DFT results

Q: What does DFT (PBEsol) give for Hf4CN3 (Pm-3m, no. 221)?
A: The calculated electronic band gap is 0.00 eV.